| formula | symmetry | case | method | remark | result |
|---|---|---|---|---|---|
| amorphous In-Ga-Zn oxide (In:Ga:Zn = 2:1:2) | - | O atom (bonded to 2 Ga and 1 Zn; 3.81 Å from the defect) at an O vacancy holding one H (charge +1; as H on metal; the missing O was bonded to 2 In and 1 Zn; nearest metals In at 2.1 Å, Zn at 2.5 Å, Zn at 2.6 Å, In at 2.7 Å and Zn at 3.2 Å) | r2SCAN | such values missed their lab check; a learned potential made the glass; the sign means little, as η is near 1 | ¹⁷O quadrupole coupling constant (C_Q) 4.98 MHz; EFG asymmetry parameter η 0.92 |
| the aqueous cleavage of the Si-Ge bond of SiH2(GeH3)-GeH3 (a cluster model of SiGe) by HF2⁻ | - | 1 further explicit water, etchant at 1 mol/L, associative path | LC-ωPBE-D3(BJ)/SMD//B3LYP-D4 | this method missed its lab check; with so few waters the separated reactants lie too high, so the etchant seems too reactive | ΔG of the reactant complex vs. separated reactants (25 °C) 32.5 kJ/mol; ΔG‡(TS1) vs. separated reactants (Si–F formation, 25 °C) 76.5 kJ/mol; ΔG of the adduct intermediate with respect to the separate reactants at 25 °C 67.5 kJ/mol; free energy of the second transition state (Si–Ge bond breaking and 2 hydrogen transfers) with respect to the isolated reactants at 25 °C 111.0 kJ/mol; ΔG of the product complex vs. separated reactants (25 °C) -40.5 kJ/mol |
| alpha-tin monoxide | - | vacancy on the O sublattice (V_{O}), overall spin moment 0 μB when the defect charge is +2, 1 μB when it is +1 | r2SCAN + one-dimensional multiphonon theory with HSE06 coupling | one charge is never the lowest (negative U); the carrier changes its orbital on the way; such values missed their lab check badly, and real capture can be far faster | direct NMP hole capture cross section, 300 K, charge state +1 5.1e-17 cm² |
| monoclinic zirconia | P2_1/c | Si-Ca pair (Si_{Zr}–Ca_{Zr}), charge -1, spin 1/2, about C1 symmetry, nucleus: Zr with 7 O at 2.07 to 2.26 Å, 2.26 Å from the atom with the most spin | DD-PBE0 on HSE06 geometries | this charge is never the stable one; the isotropic part is numerically unsure by about 3 MHz; the isotropic part lacks core polarization | ⁹¹Zr isotropic hyperfine coupling constant 11.2 MHz |
| amorphous SiO2 with 4.1 OH groups/nm² | - | C atom (in C5H5Zr; bonded to H, 2 C and Zr; one of 5 alike) of the adsorbed product of the step O-H* + (O)2Zr(C5H5)(NMe2)* → (O)3Zr(C5H5)* + HNMe2 (earlier: ZrCp(NMe2)3 binds at O-H and loses NMe2 as HNMe2, then the grafted group loses NMe2 as HNMe2 to another O-H), surface coverage 0.69 nm⁻² | PBEsol ΔSCF on r2SCAN+rVV10 geometries | not checked against measurements; one small patch, and a learned potential made the glass; the surface is metastable, as it has a lower form; the product may have lower forms | shift in C 1s binding energy relative to the C with H, 2 C and Zr neighbours in gaseous ZrCp(NMe2)3 0.68 eV |
| monoclinic Al7ScN8 | Cm | Mn interstitial defect (Mn_{i}), ordered alloy | r2SCAN | - | QTAIM charge of the Mn atom with the defect in the +4 charge state 1.52 e; QTAIM charge of the Mn atom with the defect in the +3 charge state 1.19 e; QTAIM charge of the Mn atom with the defect in the +2 charge state 0.83 e; QTAIM charge of the Mn atom with the defect in the +1 charge state 0.47 e; QTAIM charge of the Mn atom with the defect in the -1 charge state -0.49 e |
| AlMe2(OiPr) adsorbed on bare Pd(111) | - | molecular adsorption, coverage 0.95 nm⁻² | r2SCAN+rVV10 | this method missed its lab check; partly dissociated, with a bond stretched by over 18%; counts from the monomer, though the vapour can be largely dimers | binding energy to the surface (negative if bound) -2.56 eV |
| Cu-for-Ni substitution at the Si-terminated NiSi2(111) ∥ N-terminated TiN(111) CSL interface | - | 1 solute per 0.88 nm², 7:12 surface unit cell match, twist angle 10.9°, TiN strain -2.8% and -2.8% | RPBE | not checked against measurements; an idealized interface, with no sites tried inside the TiN | segregation energy at the most stable site, relative to a substitutional site in bulk NiSi2 (negative = favorable segregation) -0.77 eV |
| MgO | Fm-3m | Ga on Mg's site next to Sc on Mg's site, charge +1, spin 1/2, about C2v symmetry, nucleus: Sc with 6 O at 2.09 to 2.12 Å, part of the defect, 3.07 Å from the atom with the most spin | DD-PBE0 on HSE06 geometries | this charge is never the stable one | site spin magnetisation (Voronoi-cell integration) 0.001 electrons |
| gas-phase proton-transfer reaction TaBr2I3 + HI → TaBrI4 + HBr | - | - | transition-state theory with Eckart tunneling on ωB97M-V//ωB97X-D3(BJ) | this method missed its lab check on rates | log10 of the reaction efficiency k/k_coll at 100 °C in the high-pressure limit -9.2; log10 of the reaction efficiency k/k_coll at 200 °C in the high-pressure limit -8.1; log10 of the reaction efficiency k/k_coll at 300 °C in the high-pressure limit -7.4; log10 of the reaction efficiency k/k_coll at 400 °C in the high-pressure limit -6.9 |
| cubic Pt (platinum) | Fm-3m | Br interstitial defect (Br_{i}), HBr and H2 partial pressures of 1 bar each, compound formation neglected | RPBE on rescaled r2SCAN geometries | not checked against measurements; run without spin, though r2SCAN would give the crystal moments; the small cell strains the interstitial, raising its energy | log10 of the bromine solubility (atoms per host atom) at 100 °C -101.1; log10 of the bromine solubility (atoms per host atom) at 400 °C -58.5; log10 of the bromine solubility (atoms per host atom) at 800 °C -38.7 |
| titanium-doped 2H-WSe2 (P63/mmc) at a doping level of 6.7×10²⁰ atoms/cm³ (4.17% W-site substitution) | - | non-SOC calculation, bulk layered phase, ordered array of charge-neutral dopants, undoped lattice constants from r2SCAN+rVV10 | LAK on r2SCAN+rVV10 geometries | not checked against measurements; its carriers are neither clearly free nor bound; the valence band edge is ill-defined | calculated mean in-gap impurity-band position ⟨E_IB⟩ − E_VBM (minority spin) 0.15 eV; calculated low-energy edge of the spin-minority impurity band (IB) in the forbidden gap, measured from the VB top 0.09 eV; calculated upper limit of the minority-spin band of impurity gap states above the valence-band maximum (VBM) 0.27 eV; filling fraction of the minority-spin dopant-induced band in the bandgap 0.0 %; degree of localisation on Ti of the minority-spin impurity band in the gap 16 %; fraction of the minority-spin in-gap impurity band localized on the nearest neighbors of Ti 11 % |